Calculated properties

| crystal | theory | remark | thermochemical threshold energy at 0 K [eV] |
|---|---|---|---|
| gas-phase ion-pair formation e⁻ + TiCl3(OtBu) → TiCl3⁻ + OtBu⁺ (rearranged) + e⁻ | ωB97M-V//ωB97X-D3(BJ) | not checked against measurements | 7.68 |
| the gas-phase ion-pair formation e⁻ + Ga(SiMe3)Cl2 → Ga(SiMe3)Cl⁺ (rearranged) + Cl⁻ + e⁻ | PBE0-D3(BJ)//ωB97X-D3(BJ) | not checked against measurements | 6.23 |
| dissociative electron ionisation of an isolated GeFCl molecule into GeCl⁺, atomic fluorine and 2 outgoing electrons | B2GP-PLYP-D3(BJ)//ωB97X-D3(BJ) | not checked against measurements | 12.76 |
| gas-phase ion-pair formation e⁻ + SiMeCl → SiCl⁺ + CH3⁻ + e⁻ | ωB97M-V//ωB97X-D3(BJ) | not checked against measurements | 10.27 |
| gas-phase dissociative ionization e⁻ + RuEt(CO)2 → Ru(CO)2 + C2H5⁺ + 2 e⁻ | ωB97M-V//ωB97X-D3(BJ) | not checked against measurements | 10.62 |
| O⁺ fragment ion production via e⁻ + SOF2 → SF2 + O⁺ + 2e⁻ in the gas phase | r2SCAN-D4//ωB97X-D3(BJ) | not checked against measurements | 19.46 |
| gas-phase dissociative ionization e⁻ + Ni(MeCp)(OH) → Ni(MeCp)⁺ + OH + 2 e⁻ | B2GP-PLYP-D3(BJ)//ωB97X-D3(BJ) | not checked against measurements; a ground state's spin is unsure | 10.77 |
| electron ionization of gaseous IrI(CO)2 with neutral loss of IrI(CO) to leave CO⁺ and 2 free electrons | CCSD(T)//ωB97X-D3(BJ) | not checked against measurements; includes a large, rough spin-orbit shift; a ground state's spin is unsure | 16.56 |
| the gas-phase dissociative ionization e⁻ + Mg(vinyl)Cl → Mg(vinyl)⁺ + Cl + 2 e⁻ | CCSD(T)//ωB97X-D3(BJ) | not checked against measurements | 11.59 |
| gas-phase dissociative ionization e⁻ + P(iPr)Cl2 → P(iPr)Cl⁺ + Cl + 2 e⁻ | B2GP-PLYP-D3(BJ)//ωB97X-D3(BJ) | not checked against measurements | 11.31 |
| the gas-phase ion-pair formation e⁻ + GaMe(SMe) → GaMe⁺ + SMe⁻ + e⁻ | B2GP-PLYP-D3(BJ)//ωB97X-D3(BJ) | not checked against measurements | 7.88 |
| LaBr2⁻ + Br dissociation channel of electron attachment to an isolated LaBr3 molecule | PBE0-D3(BJ)//ωB97X-D3(BJ) | not checked against measurements | 3.42 |
| gas-phase dissociative ionization e⁻ + Si(vinyl)F3 → SiF3 + C2H3⁺ + 2 e⁻ | ωB97M-V//ωB97X-D3(BJ) | not checked against measurements | 13.15 |
| gas-phase ion-pair formation e⁻ + As(NMe2)3 → As(NMe2)2⁺ + NMe2⁻ + e⁻ | ωB97M-V//ωB97X-D3(BJ) | not checked against measurements | 7.82 |
| gas-phase ion-pair formation e⁻ + BH2(OSiMe3) → BH(OSiMe3)⁺ + H⁻ + e⁻ | ωB97M-V//ωB97X-D3(BJ) | not checked against measurements | 9.10 |
| gas-phase dissociative ionization e⁻ + PH2(NEtMe) → PH(NEtMe)⁺ + H + 2 e⁻ | ωB97M-V//ωB97X-D3(BJ) | not checked against measurements | 9.66 |